Task: estimate the PBE0-D3(BJ) result for the gas-phase reaction Te(NEtMe)2 → Te(NHMe)(NEtMe) + C2H4 (remark: not checked against measurements).
Answer: activation enthalpy at 298 K (one step) 252.6 kJ/mol and activation entropy at 298 K and 1 bar (one step) -3 J/(mol K)

Task: estimate the ωB97M(2)//PBE0-D3(BJ) result for the gas-phase reaction Ge(OiPr)4 + H2S → Ge(OiPr)3(SH) + iPrOH (remark: not checked against measurements; the barrier from the reactants' complex may be much higher).
Answer: activation enthalpy at 298 K (one step, from separated reactants) 73.5 kJ/mol

Q: What does ωB97M(2)//PBE0-D3(BJ) give for the gas-phase reaction HfCp(NMe2)3 + NH3 → Hf(NH2)(NMe2)3 + CpH (remark: not checked against measurements; the barrier from the reactants' complex may be much higher)?
A: The activation enthalpy at 298 K (one step, from separated reactants) is 136.1 kJ/mol.

Q: What does PW6B95-D3(BJ)//ωB97X-D3(BJ) give for the exchange reaction SiCl(CH$_{3}$)$_{3}$(g) + Al(CH$_{3}$)$_{3}$(g) → Si(CH$_{3}$)$_{4}$(g) + Al(CH$_{3}$)$_{2}$Cl(g) (remark: not checked against measurements)?
A: The activation enthalpy at 298 K (from separated reactants, singlet path) is 80.8 kJ/mol.

Q: What does ωB97M-V//PBE0-D3(BJ) give for the gas-phase reaction SeF2 + NH3 → SeF(NH2) + HF (remark: not checked against measurements; the barrier from the reactants' complex may be much higher)?
A: The activation enthalpy at 298 K (one step, from separated reactants) is 96.0 kJ/mol, the Gibbs energy of activation at 298 K and 1 bar (one step, from separated reactants) is 141 kJ/mol, the Gibbs energy of activation at 500 K and 1 bar (one step, from separated reactants) is 172 kJ/mol and the Gibbs energy of activation at 700 K and 1 bar (one step, from separated reactants) is 202 kJ/mol.

Q: What does PBE0-D3(BJ) give for the gas-phase reaction SiH2(NHtBu)2 + NH3 → SiH(NH2)(NHtBu)2 + H2 (remark: not checked against measurements; the barrier from the reactants' complex may be much higher)?
A: The activation enthalpy at 298 K (one step, from separated reactants) is 120.3 kJ/mol and the activation entropy at 298 K and 1 bar (one step, from separated reactants) is -166 J/(mol K).

Q: What does CCSD(T)//PBE0-D3(BJ) give for the gas-phase reaction SiH3(iBu) → SiH4 + Me2C=CH2 (remark: not checked against measurements)?
A: The activation enthalpy at 298 K (one step) is 301.5 kJ/mol.

Q: What does PBE0-D3(BJ) give for the gas-phase reaction Rh(dmap)3 + NH3 → Rh(NH2)(dmap)2 + Hdmap (dmap: 1-dimethylamino-2-propoxo) (remark: not checked against measurements; the saddle lies below the separated products; the reactants first form a complex; the barrier from the reactants' complex may be much higher)?
A: The activation enthalpy at 298 K (one step, from separated reactants) is -13.4 kJ/mol and the activation entropy at 298 K and 1 bar (one step, from separated reactants) is -133 J/(mol K).

Task: estimate the CCSD(T)//PBE0-D3(BJ) result for the gas-phase reaction Al(CH2CHCH2)I2 → AlI + CH2CHCH2I (remark: the same calculation in ωB97M-V missed its lab check on main-group barriers; the saddle lies below the separated products; a bond opens before this saddle, over an unknown barrier).
Answer: activation enthalpy at 298 K (one step) 240.4 kJ/mol

Task: estimate the ωB97M-V//PBE0-D3(BJ) result for the gas-phase reaction Ga(OMe)3 + NH3 → Ga(NH2)(OMe)2 + MeOH (remark: not checked against measurements; the saddle lies below the separated products; the reactants first form a complex; the barrier from the reactants' complex may be much higher).
Answer: activation enthalpy at 298 K (one step, from separated reactants) -25.1 kJ/mol, Gibbs energy of activation at 298 K and 1 bar (one step, from separated reactants) 21 kJ/mol, Gibbs energy of activation at 500 K and 1 bar (one step, from separated reactants) 52 kJ/mol and Gibbs energy of activation at 700 K and 1 bar (one step, from separated reactants) 82 kJ/mol

Q: What does ωB97M-V//PBE0-D3(BJ) give for the gas-phase reaction SeHI → Se + HI (remark: not checked against measurements; the products need a change of spin)?
A: The activation enthalpy at 298 K (one step) is 219.2 kJ/mol, the Gibbs energy of activation at 298 K and 1 bar (one step) is 218 kJ/mol, the Gibbs energy of activation at 500 K and 1 bar (one step) is 217 kJ/mol and the Gibbs energy of activation at 700 K and 1 bar (one step) is 217 kJ/mol.

Q: What does PW6B95-D3(BJ)//ωB97X-D3(BJ) give for the protonolysis reaction SiH(CH$_{3}$)$_{3}$(g) + HCl(g) → SiCl(CH$_{3}$)$_{3}$(g) + H$_{2}$(g) (remark: the same calculation in ωB97M-V missed its lab check on activation energies)?
A: The activation enthalpy at 298 K (from separated reactants, singlet path) is 118.6 kJ/mol.

Task: estimate the ωB97M-V//PBE0-D3(BJ) result for the gas-phase reaction Al(CH3O)(CH3)2 → AlH(CH3)2 + HCHO (remark: this method missed its lab check on main-group barriers; the saddle lies below the separated products).
Answer: activation enthalpy at 298 K (one step) 189.3 kJ/mol

Q: What does ωB97M-V//PBE0-D3(BJ) give for the gas-phase reaction GaCl2(NiPr2) → GaHCl2 + iPrN=CMe2 (remark: not checked against measurements)?
A: The activation enthalpy at 298 K (one step) is 145.8 kJ/mol, the Gibbs energy of activation at 298 K and 1 bar (one step) is 148 kJ/mol, the Gibbs energy of activation at 500 K and 1 bar (one step) is 148 kJ/mol and the Gibbs energy of activation at 700 K and 1 bar (one step) is 148 kJ/mol.

Q: What does r2SCAN-D4//ωB97X-D3(BJ) give for the gas-phase reaction between Al(C$_{2}$H$_{5}$)$_{3}$ and CH$_{3}$ yielding Al(CH$_{3}$CH)(C$_{2}$H$_{5}$)$_{2}$ and CH$_{4}$ by abstraction (remark: the same calculation in ωB97M-V missed its lab check on activation energies)?
A: The activation enthalpy at 298 K (from separated reactants, doublet path) is 19.5 kJ/mol.

Q: What does PBE0-D3(BJ)//ωB97M-V give for the gas-phase reaction La(NEtMe)3 + H2O → La(NEtMe)2(OH) + HNEtMe (remark: not checked against measurements; the saddle lies below the separated products; the reactants first form a complex; the barrier from the reactants' complex may be much higher)?
A: The activation enthalpy at 298 K (one step, from separated reactants) is -81.2 kJ/mol.

Task: estimate the ωB97M(2)//PBE0-D3(BJ) result for the gas-phase reaction SiCl3(NHtBu) → SiCl3(NH2) + Me2C=CH2 (remark: not checked against measurements).
Answer: activation enthalpy at 298 K (one step) 277.2 kJ/mol

Task: estimate the r2SCAN-D4//ωB97X-D3(BJ) result for the gas-phase protolysis MoO2Cl2 + CH3CH(CH3)OH → MoO2(CH3CH(CH3)O)Cl + HCl (remark: the same calculation in ωB97M-V missed its lab check on activation energies).
Answer: activation enthalpy at 298 K (from separated reactants, singlet path) 6.3 kJ/mol

Q: What does ωB97M(2)//PBE0-D3(BJ) give for the gas-phase reaction Y(NEt2)3 → YH(NEt2)2 + EtN=CHMe (remark: not checked against measurements; the saddle lies below the separated products)?
A: The activation enthalpy at 298 K (one step) is 93.5 kJ/mol.

Task: estimate the PBE0-D3(BJ)//ωB97X-D3(BJ) result for the gas-phase silylation Ni(CH2CHCH2)2 + Si2H6 → Ni(CH2CHCH2)(SiH3) + SiH3CH2CHCH2 (remark: not checked against measurements; the saddle lies below the separated products).
Answer: activation enthalpy at 298 K (from separated reactants, singlet path) 12.8 kJ/mol

Task: estimate the rev-vdW-DF2//PBE0-D3(BJ) result for the gas-phase reaction AlH2Cp → AlH + CpH (remark: the same calculation in ωB97M-V missed its lab check on main-group barriers; the saddle lies below the separated products; a bond opens before this saddle, over an unknown barrier).
Answer: activation enthalpy at 298 K (one step) 182.0 kJ/mol

Q: What does CCSD(T)//ωB97X-D3(BJ) give for the exchange reaction SiH$_{2}$Cl$_{2}$(g) + Zn(C$_{2}$H$_{5}$)$_{2}$(g) → SiHCl$_{2}$CH$_{2}$CH$_{3}$(g) + ZnH(C$_{2}$H$_{5}$)(g) (remark: not checked against measurements; its basis overbinds saddles with such heavy atoms, so the barrier is probably too low)?
A: The activation enthalpy at 298 K (from separated reactants, singlet path) is 96.4 kJ/mol.

Task: estimate the PBE0-D3(BJ) result for the gas-phase reaction SiH3(OtBu) → SiH2 + tBuOH (remark: not checked against measurements; the saddle lies below the separated products).
Answer: activation enthalpy at 298 K (one step) 300.2 kJ/mol and activation entropy at 298 K and 1 bar (one step) 0 J/(mol K)

Q: What does ωB97M-V//PBE0-D3(BJ) give for the gas-phase reaction GaMe2(OiPr) → GaMe2(OH) + propene (remark: not checked against measurements)?
A: The activation enthalpy at 298 K (one step) is 259.0 kJ/mol, the Gibbs energy of activation at 298 K and 1 bar (one step) is 257 kJ/mol, the Gibbs energy of activation at 500 K and 1 bar (one step) is 256 kJ/mol and the Gibbs energy of activation at 700 K and 1 bar (one step) is 254 kJ/mol.

Q: What does CCSD(T)//PBE0-D3(BJ) give for the gas-phase reaction SiH3(NsBu2) + HF → SiH2F(NsBu2) + H2 (remark: not checked against measurements; the barrier from the reactants' complex may be much higher)?
A: The activation enthalpy at 298 K (one step, from separated reactants) is 118.0 kJ/mol.

Task: estimate the r2SCAN-D4//ωB97X-D3(BJ) result for the gas-phase reaction HfCpCl3 + Si(NH2)(OSiH3)3 → Hf(NH2)Cl3 + Si(OSiH3)3(cyclo[CHCHCHCHCH]) (second reactant: a molecular model of an amino group on oxide; surface modeled: silicon oxynitride) (remark: not checked against measurements; the saddle lies below the separated products; another of the model's groups binds in the highest saddle, which may lie too low).
Answer: activation enthalpy at 298 K (from separated reactants, singlet path) 96.0 kJ/mol

Task: estimate the PW6B95-D3(BJ)//ωB97X-D3(BJ) result for the gas-phase reaction Mo(cyclo[CH2CHCHCHCHCHCH])(CO)2 + Si(OH)2(OSiH3)2 → MoH(cyclo[CH2CHCHCHCHCHCH])(OSi(OH)(OSiH3)2)(CO)2 (second reactant: a molecular model of a geminal silanol; surface modeled: silica) (remark: not checked against measurements).
Answer: activation enthalpy at 298 K (from separated reactants, singlet path) -6.6 kJ/mol

Task: estimate the PBE0-D3(BJ) result for the gas-phase reaction InCp + HF → InF + CpH (remark: not checked against measurements; the saddle lies below the separated products; the barrier from the reactants' complex may be much higher).
Answer: activation enthalpy at 298 K (one step, from separated reactants) 13.7 kJ/mol and activation entropy at 298 K and 1 bar (one step, from separated reactants) -124 J/(mol K)

Task: estimate the CCSD(T)//PBE0-D3(BJ) result for the gas-phase reaction SiHF3 → SiF2 + HF (remark: the same calculation in ωB97M-V missed its lab check on main-group barriers).
Answer: activation enthalpy at 298 K (one step) 374.3 kJ/mol

Task: estimate the ωB97M-V//ωB97X-D3(BJ) result for the gas-phase oxidative addition Ru(CH2CHCHCH2)(CO)2 + SiH2Cl2 → Ru(CH2CHCHCH2)(SiH2Cl)Cl(CO)2 (remark: this method missed its lab check on activation energies).
Answer: activation enthalpy at 298 K (from separated reactants, singlet path) -16.4 kJ/mol

Task: estimate the ωB97M(2)//PBE0-D3(BJ) result for the gas-phase reaction GaEt3 + H2S → GaEt2(SH) + C2H6 (remark: not checked against measurements; the barrier from the reactants' complex may be much higher).
Answer: activation enthalpy at 298 K (one step, from separated reactants) 43.6 kJ/mol

Q: What does CCSD(T)//ωB97X-D3(BJ) give for the gas-phase silylation reaction Ga(CH$_{3}$)$_{3}$ + Si$_{2}$H$_{6}$ → Ga(SiH$_{3}$)(CH$_{3}$)$_{2}$ + SiH$_{3}$CH$_{3}$ (remark: not checked against measurements; its basis overbinds saddles with such heavy atoms, so the barrier is probably too low)?
A: The activation enthalpy at 298 K (from separated reactants, singlet path) is 137.2 kJ/mol.